First-principles data

* cubic Ga3 In4 Ni3 in #229: DFT (r2SCAN) formation enthalpy -0.17 eV atom⁻¹
* orthorhombic Cu2 O4 Ra1 in #65: DFT (r2SCAN) formation enthalpy -1.36 eV atom⁻¹
* rhombohedral Ba2 Cr1 Nb1 O6 in #160: DFT (r2SCAN) formation enthalpy -3.02 eV atom⁻¹
* Ni2Fe3F10 in C2/m: r2SCAN+U formation enthalpy -2.41 eV atom⁻¹
* orthorhombic C2 La1 Na1 O6 in #26: DFT-PBE formation enthalpy -2.15 eV atom⁻¹
* Bi2O3 in P-421c: DFT (r2SCAN) formation enthalpy -1.27 eV atom⁻¹; vs lab value: Bi2O3 (P21/c): formation enthalpy = -571 kJ/mol (298 K)
* tetragonal Au1 H4 Na4 Pd1 in #123: DFT (r2SCAN) formation enthalpy -0.28 eV atom⁻¹
* orthorhombic Ga2 Hg1 Lu1 Zr1 in #65: DFT-PBE formation enthalpy -0.47 eV atom⁻¹
* rhombohedral C4 Gd1 W3 in #160: DFT (r2SCAN) formation enthalpy -0.01 eV atom⁻¹
* tetragonal CrF4 (chromium tetrafluoride) in #109: DFT (r2SCAN) formation enthalpy -2.69 eV atom⁻¹; vs lab value: CrF4 (phase not stated): formation enthalpy = -1199.5 kJ/mol (298 K)
* monoclinic Bi4 Co1 Cu1 O8 in #13: DFT (r2SCAN) formation enthalpy -1.19 eV atom⁻¹
* Zn2V3F13 in R-3m: r2SCAN+U formation enthalpy -2.91 eV atom⁻¹
* cubic Bi1 Pt3 in #221: DFT-PBE formation enthalpy 0.03 eV atom⁻¹
* rhombohedral As1 Hg4 I1 Se1 in #160: r2SCAN+rVV10 formation enthalpy -0.10 eV atom⁻¹
* Y2ZnS4 in Fd-3m: DFT (r2SCAN) formation enthalpy -1.94 eV atom⁻¹
* trigonal K2S2O6 (potassium dithionate) in #164: DFT-PBE formation enthalpy -1.61 eV atom⁻¹; vs lab value: K2S2O6 (trigonal, P321): formation enthalpy = -413.6 kcal/mol, or -1.794 eV/atom